## stannite Cu2HgGeS4 (space group I-42m), V substituting for Hg, 1 in 5
r2SCAN results
remark: doubtful: the run may have ended in a false, metastable or unconverged electronic or spin state
net spin magnetization integrated over the cell: 2.926 μ_B
largest local magnetic moment (spin contribution): 2.336 μ_B

## SiBiTe3, neutral Si-on-Bi antisite (Si(Bi)) in a sheet, 30-atom cell
HSE06 results
remark: doubtful
net spin magnetization integrated over the cell: 1 μ_B

## In3GaSe2S2 (space group Cm)
HSE06+D3(BJ) results
calculated width of the largest electronic gap close to EF: 1.907 eV
calculated energy gap between occupied and unoccupied states: 1.907 eV

## HfTi2N2 (space group Immm), (010) surface, 4.1 Å film
HSE12s+SOC results
electronic density of states near the Fermi level (within about 0.2 eV): 0.543 states/eV per atom

## ZrTiMoPd (space group F-43m), neutral Mo vacancy, 32-atom cell
PBEsol results
electronic density of states near the Fermi level (within about 0.4 eV): 0.703 states/eV per atom

## NbVC (space group P3m1)
HSE06 results
electronic density of states near the Fermi level (within about 0.4 eV): 0.331 states/eV per atom

## tetragonal RhCu(101) slab (space group I41/amd), 9.9 Å film
r2SCAN results
avg. NN distance rNN: 2.538 angstrom
separation of the film's two opposite outermost atomic planes: 8.854 angstrom
shortest interatomic distance d_min: 2.513 angstrom

## monoclinic In3GaAl2Sb6 (space group P2), Si incorporated on the Al sublattice (Si(Al)), 1 in 4
HSE06 results
remark: doubtful
substitution energy: 1.8 eV

## RbPb2Br5 (space group I4/mcm), neutral F interstitial, 32-atom cell, from the pure elements
HSE06 results
remark: doubtful: it includes the strain energy of another functional's geometry
ΔEf: -0.3 eV

## tetragonal In3Al2AsSb4 (space group I-4m2), Se incorporated on the As sublattice (Se(As)), 1 in 5
r2SCAN results
unit-cell edge length a: 4.474 angstrom
c lattice constant: 31.46 angstrom
average of the 4 shortest interatomic distances from the doping site: 2.682 angstrom
lattice volume change on a per-atom basis: 0.736 %

## NdCoSb2 (space group P4/nmm), (100) surface, 4.3 Å film
PBEsol+DMFT results
remark: 4f levels left out
calculated energy gap: 0.0 eV

## orthorhombic Zn3SSeTe(100) slab (space group Imm2), 8.1 Å film
r2SCAN results
surface energy per unit area: 0.4 J m⁻²

## trigonal KLiMnCl6(11-20) slab (space group P312), 9.3 Å film
r2SCAN results
net spin moment: 0.3 μB/atom

## Ge4C (space group R-3m), (11-20) surface, 5.6 Å film
HSE06 results
electronic density of states near the Fermi level (within about 0.2 eV): 0.251 states/eV per atom

## Fe4IrAl5, slab cut parallel to the (110) plane, about 8 Å thick
HSE12 results
electronic density of states near the Fermi level (within about 0.2 eV): 0.118 states/eV per atom
spin polarization ratio near the Fermi energy: 45.16 %
largest local magnetic moment (spin contribution): 3.083 μ_B

## monoclinic Ga3AlBAs5(010) slab (space group Cm), 3.9 Å film
WC results
calculated lowest direct bandgap: 1.745 eV

## Ga4SiGeTe2 (space group I-4)
r2SCAN results
average electron effective mass: 0.15 m_0

## Rb2ReBr6 (space group Fm-3m), neutral Re vacancy, 36-atom cell
PBEsol results
remark: not the ground state
net spin magnetization integrated over the cell: 5 μ_B
largest local magnetic moment (spin contribution): 1.421 μ_B

## RhPtPd2Ga2 (space group Pmc21), (110) surface, 10.8 Å film
HSE06 results
calculated energy gap: 0.0 eV

## tetragonal YZrN2(110) slab (space group P4/mmm), 9.4 Å film
PBEsol results
surface energy per unit area: 1.2 J m⁻²

## HfRuCoAl (space group F-43m), Zn substituting for Al, 1 in 8
PBEsol results
substitution energy: 1.3 eV

## FeRhPdZn (space group F-43m), Al substituting for Fe, 1 in 8
r2SCAN results
electronic density of states near the Fermi level (within about 0.4 eV): 0.519 states/eV per atom
spin polarization ratio near the Fermi energy: -57.72 %
net spin magnetization integrated over the cell: 28.64 μ_B
largest local magnetic moment (spin contribution): 3.449 μ_B

## Na2CdSnCl6 (space group R3), neutral Cd-on-Na antisite (site 2 of 2), 30-atom cell, from the pure elements
MS0 results
remark: doubtful: it includes the strain energy of another functional's geometry
ΔEf: 3.6 eV

## La5AuSn2 (space group Pbam)
CHGNet 0.3.0 (machine-learned potential) results
cell volume per atom: 34 A^3/atom